Calculated properties

| Compound | Symmetry | Theory | Result |
|---|---|---|---|
| cubic Sr₃Ir₄Al₄ | I4̄3m | r2SCAN meta-GGA | mean Bader charge on strontium atoms 1.35 e; mean Bader charge on iridium atoms -2.63 e; mean Bader charge on aluminum atoms 1.61 e |
| triclinic LiMnHP₂O₇ | P1̄ | r2SCAN+U | mean Bader charge on lithium atoms 0.93 e; mean Bader charge on manganese atoms 1.62 e; mean Bader charge on hydrogen atoms 0.67 e; mean Bader charge on phosphorus atoms 3.88 e; mean Bader charge on oxygen atoms -1.57 e |
| hexagonal Ti₅GaSn₃ | P6₃/mcm | r2SCAN meta-GGA | mean Bader charge on titanium atoms 1.08 e; mean Bader charge on gallium atoms -1.08 e; mean Bader charge on tin atoms -1.44 e |
| rhombohedral NpCl₆ | R3̄ | r2SCAN+rVV10 | mean Bader charge on neptunium atoms 2.37 e; mean Bader charge on chlorine atoms -0.40 e |
| orthorhombic Pd₂RhSe₂ | Ibam | r2SCAN meta-GGA | mean Bader charge on palladium atoms 0.10 e; mean Bader charge on rhodium atoms 0.08 e; mean Bader charge on selenium atoms -0.14 e |
| olivine-type Li₂ZnI₄ | - | r2SCAN+rVV10 | mean Bader charge on lithium atoms 0.91 e; mean Bader charge on zinc atoms 0.82 e; mean Bader charge on iodine atoms -0.66 e |
| Ca3Mg9Rh2 | Immm | r2SCAN meta-GGA | mean Bader charge on calcium atoms 1.26 e; mean Bader charge on magnesium atoms 0.58 e; mean Bader charge on rhodium atoms -4.51 e |
| FrAsP2O8 | P-3 | r2SCAN meta-GGA | mean Bader charge on francium atoms 0.94 e; mean Bader charge on arsenic atoms 3.06 e; mean Bader charge on phosphorus atoms 3.88 e; mean Bader charge on oxygen atoms -1.47 e |
| orthorhombic Ca₂Pd₆BAs | Pmmn | r2SCAN meta-GGA | mean Bader charge on calcium atoms 1.44 e; mean Bader charge on palladium atoms -0.45 e; mean Bader charge on boron atoms 0.19 e; mean Bader charge on arsenic atoms -0.35 e |
| monoclinic TlZrS₂F | P2₁/m | r2SCAN meta-GGA | mean Bader charge on thallium atoms 0.76 e; mean Bader charge on zirconium atoms 2.34 e; mean Bader charge on sulfur atoms -1.17 e; mean Bader charge on fluorine atoms -0.76 e |
| NaBeBO3 | P-1 | r2SCAN meta-GGA | mean Bader charge on sodium atoms 0.88 e; mean Bader charge on beryllium atoms 1.77 e; mean Bader charge on boron atoms 2.43 e; mean Bader charge on oxygen atoms -1.69 e |
| C4H6O4 | P21/c | r2SCAN+rVV10 | mean Bader charge on carbon atoms 0.83 e; mean Bader charge on hydrogen atoms 0.27 e; mean Bader charge on oxygen atoms -1.24 e |
| monoclinic Sc₄SbTeSe₂ | P2/m | r2SCAN meta-GGA | mean Bader charge on scandium atoms 1.56 e; mean Bader charge on antimony atoms -1.66 e; mean Bader charge on tellurium atoms -1.36 e; mean Bader charge on selenium atoms -1.62 e |
| monoclinic InAlF₄ | C2/c | r2SCAN meta-GGA | mean Bader charge on indium atoms 0.93 e; mean Bader charge on aluminum atoms 2.65 e; mean Bader charge on fluorine atoms -0.89 e |
| CaAg3Al | P63/mmc | r2SCAN meta-GGA | mean Bader charge on calcium atoms 1.45 e; mean Bader charge on silver atoms -0.90 e; mean Bader charge on aluminum atoms 1.26 e |
| tetragonal Ta₄Mo₃Mn | P4/mmm | r2SCAN meta-GGA | mean Bader charge on tantalum atoms 0.60 e; mean Bader charge on molybdenum atoms -0.58 e; mean Bader charge on manganese atoms -0.67 e |
| tetragonal W₂AlB₂ | P4/mbm | r2SCAN meta-GGA | mean Bader charge on tungsten atoms 0.17 e; mean Bader charge on aluminum atoms 2.25 e; mean Bader charge on boron atoms -1.30 e |
| monoclinic RbPbMnCl₅ | C2/c | r2SCAN+U+rVV10 | mean Bader charge on rubidium atoms 0.88 e; mean Bader charge on lead atoms 1.35 e; mean Bader charge on manganese atoms 1.42 e; mean Bader charge on chlorine atoms -0.73 e |
| trigonal CaSnIrO₆ | P3̄1c | r2SCAN meta-GGA | mean Bader charge on calcium atoms 1.67 e; mean Bader charge on tin atoms 2.54 e; mean Bader charge on iridium atoms 2.29 e; mean Bader charge on oxygen atoms -1.08 e |
| orthorhombic Ti₁₂Al₃Si | Pmmm | r2SCAN meta-GGA | mean Bader charge on titanium atoms 0.55 e; mean Bader charge on aluminum atoms -1.51 e; mean Bader charge on silicon atoms -2.00 e |
| monoclinic Ba₂Sr₃Ga₄ | P2₁/c | r2SCAN meta-GGA | mean Bader charge on barium atoms 1.13 e; mean Bader charge on strontium atoms 1.26 e; mean Bader charge on gallium atoms -1.51 e |
| orthorhombic La₂BiInO₇ | Imma | r2SCAN meta-GGA | mean Bader charge on lanthanum atoms 2.18 e; mean Bader charge on bismuth atoms 2.60 e; mean Bader charge on indium atoms 1.97 e; mean Bader charge on oxygen atoms -1.28 e |
| rhombohedral Ag₂Zn₃ | R3̄m | r2SCAN meta-GGA | mean Bader charge on silver atoms -0.18 e; mean Bader charge on zinc atoms 0.12 e |
| monoclinic Tl₂BaCdF₆ | P2₁/c | r2SCAN meta-GGA | mean Bader charge on thallium atoms 0.85 e; mean Bader charge on barium atoms 1.71 e; mean Bader charge on cadmium atoms 1.49 e; mean Bader charge on fluorine atoms -0.82 e |
| orthorhombic WNiB₂ | Pnma | r2SCAN meta-GGA | mean Bader charge on tungsten atoms 1.18 e; mean Bader charge on nickel atoms -0.10 e; mean Bader charge on boron atoms -0.54 e |
| orthorhombic MgCrSi₂O₆ | Pbca | r2SCAN+U | mean Bader charge on magnesium atoms 1.77 e; mean Bader charge on chromium atoms 1.50 e; mean Bader charge on silicon atoms 3.33 e; mean Bader charge on oxygen atoms -1.65 e |
| hexagonal Ti₂NbB₆ | P6/mmm | r2SCAN meta-GGA | mean Bader charge on titanium atoms 1.52 e; mean Bader charge on niobium atoms 1.43 e; mean Bader charge on boron atoms -0.75 e |
| Ti2WAl | P4/mmm | r2SCAN meta-GGA | mean Bader charge on titanium atoms 1.10 e; mean Bader charge on tungsten atoms -1.54 e; mean Bader charge on aluminum atoms -0.66 e |
| hexagonal Cr₄InGeC₂ | P6̄m2 | r2SCAN meta-GGA | mean Bader charge on chromium atoms 1.07 e; mean Bader charge on indium atoms -0.41 e; mean Bader charge on germanium atoms -0.65 e; mean Bader charge on carbon atoms -1.61 e |
| Au2Sb3 | R-3m | r2SCAN+rVV10 | mean Bader charge on gold atoms -0.54 e; mean Bader charge on antimony atoms 0.36 e |
| tetragonal Rb₂ReBr₂Cl₄ | I4/mmm | r2SCAN+rVV10 | mean Bader charge on rubidium atoms 0.87 e; mean Bader charge on rhenium atoms 1.71 e; mean Bader charge on bromine atoms -0.52 e; mean Bader charge on chlorine atoms -0.60 e |
| tetragonal La₂BC₂ | I4/mmm | r2SCAN meta-GGA | mean Bader charge on lanthanum atoms 1.57 e; mean Bader charge on boron atoms 1.50 e; mean Bader charge on carbon atoms -2.32 e |